[MS-B86bl] TiC (P63/mmc): formation energy = -0.5 eV per atom [experimental value: TiC (face-centred cubic, Fm-3m): formation enthalpy = -183.8 kJ/mol, or -0.9525 eV/atom (298 K)]